Computed values

DFT (PBEsol) predicts that Na3GaO3 (C2/m) (remark: without LO-TO splitting) has a highest-frequency Γ mode without LO–TO splitting of 671 cm-1.
rVV10 predicts that BiTe (P-3m1) (constrained to the SbTe lattice) has a Voigt–Reuss–Hill shear modulus of 25.65 GPa, a Hill Young's modulus E_H of 65.91 GPa, a C11 of 87.32 GPa, a C12 of 27.60 GPa, a C13 of 40.35 GPa and a C33 of 68.32 GPa.
DFT (PBE) predicts that Sr2Ni2Si3 (Cmcm) has a maximum atom-resolved spin moment of 0.000 μ_B.
HSE06@PBE gives Ca2H3AsO6 (P-62m) a calculated band gap of 2.89 eV.
DFT (PBE) predicts that K2ZnZrS4 (F-43m) has a V/N of 38.5 Å^3/atom.
DFT-LDA predicts that Al5NP2As2 (R3m) has a calculated band gap of 0.00 eV.
DFT (PBEsol) predicts that InGaAlAs3 (Cm) (+1% uniaxial strain along [001], other dimensions held) has a mean nearest-neighbour distance of 2.488 Å, a minimum first-shell coordination distance d_min of As of 2.457 Å and a maximum first-shell bond length around arsenic of 2.645 Å.
PBE+U gives AgFeNbO4 (P4122) a lattice parameter a of 6.591 Å and a unit-cell parameter c of 8.543 Å.
DFT (PBEsol) predicts that InGaAsSb (I-4m2) has an enthalpy of formation of -0.13 eV atom⁻¹.
DFT (PBEsol) predicts that NiCu3 (Cmmm) (at 1.5 GPa) has a V/N of 11.1 Å^3/atom.
WC predicts that ordered Sn0.2Si0.8C (P3m1) ([0001] axis strained uniaxially by +2%) has a calculated band gap of 0.77 eV.
MACE-MPA-0 (machine-learned potential) predicts that MnRuPtPd (Pmmm) (remark: not the ground state) has a Voigt–Reuss–Hill shear modulus of 95.96 GPa, a Hill Young's modulus E_H of 248.0 GPa, a Poisson's ratio (Voigt–Reuss–Hill average) of 0.292, a longitudinal sound speed in the polycrystalline material of 5.027 km/s, a v_t (polycrystal) of 2.724 km/s and a Debye temperature from elastic constants of 369.5 K.
CHGNet 0.3.0 (machine-learned potential) predicts that Sc2InHf2N5 (R-3m) (at 3 GPa) has a V/N of 12.9 Å^3/atom.
GW (G0W0@PBE) predicts that LiSrGaP2 (I-4m2) has a calculated band gap of 1.24 eV.
PBE+D3(BJ) gives WSnS3Se (P3m1) (+2% biaxial strain in the (0001) plane) a density of electronic states g(E) within roughly 0.2 eV on either side of the Fermi level of 0.249 states/eV per atom and an average in-plane stress (tensile positive) of 2.303 GPa.
MACE-MPA-0 (machine-learned potential) gives InGaSeTe (Ima2) (+2% (001) biaxial strain, out-of-plane dimension fixed) an energy relative to the unstrained structure of 4.394 meV per atom and an average in-plane stress (tensile positive) of 1.127 GPa.
r2SCAN meta-GGA gives ScCo3P2 (P6/mmm) a magnetic moment of 0.04 μB per atom.
PBE+D3(BJ) predicts that tetragonal BiOCl (P4/nmm) (at 2 GPa) (remark: without LO-TO splitting) has a highest-frequency Γ mode without LO–TO splitting of 470 cm-1.
PET-MAD-S 1.6 (machine-learned potential) gives Ga6PAs5 (Cm) an enthalpy of formation of -0.45 eV atom⁻¹.
DFT (PBE) predicts that HfGeS4 (Cmmm) (at 1 GPa) has a calculated band gap of 0.00 eV.
r2SCAN+rVV10 gives FeZnTe2 (R3m) (remark: not the ground state) a calculated band gap of 0.00 eV.
GW (G0W0@PBE) predicts that sphalerite (ZnS) (biaxially strained by -1.5% in the (001) plane) has a calculated band gap of 3.17 eV. When unstrained ZnS (zinc blende, F-43m) is measured, the band gap is 3.7 eV.
r2SCAN+rVV10 predicts that ZrSnS3Se (P3m1) (biaxially strained by +0.75% in the (0001) plane) has a reciprocal of the direction-averaged inverse hole effective mass of 0.346 m₀.
PET-MAD-S 1.6 (machine-learned potential) predicts that AlMoN2 (R-3m) has an enthalpy of formation of -0.89 eV atom⁻¹.
MACE-MPA-0 (machine-learned potential) gives Cd2Hg2S3Se (P3m1) a Voigt–Reuss–Hill shear modulus of 13.46 GPa, a Hill Young's modulus E_H of 36.80 GPa, a C11 of 63.58 GPa, a C12 of 39.20 GPa, a C13 of 32.22 GPa and a C33 of 79.56 GPa.
DFT (PBEsol) gives ScTi6Sn6 (P6/mmm) a density of electronic states g(E) within roughly 0.4 eV on either side of the Fermi level of 0.996 states/eV per atom.
DFT (PBEsol) gives Nd2CuO4-type La2PdO4 a lattice parameter a of 4.042 Å, a unit-cell parameter c of 12.45 Å, a crystal density of 7.321 g/cm3 and a mean nearest-neighbour distance of 2.221 Å. Experiment gives it a = 4.055, c = 12.62 Å (powder) and a density of 7.177 g/cm³ (powder, X-ray).
SevenNet-0 (machine-learned potential) gives Mn6PbGaC2 (P4/mmm) (remark: without LO-TO splitting) a highest-frequency Γ mode without LO–TO splitting of 580 cm-1.
rev-vdW-DF2 gives NbW2Mo3 (C2/m) (+1.6% (010) biaxial strain, out-of-plane dimension fixed) a density of electronic states g(E) within roughly 0.2 eV on either side of the Fermi level of 0.477 states/eV per atom.
DFT (PBEsol) gives PbGe (F-43m) ([111] axis strained uniaxially by -1.6%) a density of electronic states g(E) within roughly 0.2 eV on either side of the Fermi level of 0.160 states/eV per atom, a ⟨v_F⟩ of 8.126 10⁵ m/s, an energy relative to the unstrained structure of 1.941 meV per atom and a σ (uniaxial, tension positive) of -1.200 GPa.
DFT (PBE) predicts that ordered Ga1.5Al0.5O3 (Cm) ([001] axis strained uniaxially by -1.5%) (remark: doubtful) has a reciprocal of the direction-averaged inverse hole effective mass of 0.917 m₀.
DFT (PBE) predicts that ordered Na0.5Li0.5S (P3m1) has an electron effective mass of 0.48 m₀.